Computed values

r2SCAN predicts that tetragonal CdAu3 (I4/mmm) has a reflectance at 450 nm of 54 %, a reflectance at 550 nm of 69 %, a reflectance at 633 nm of 84 % and a reflectance at 650 nm of 87 %.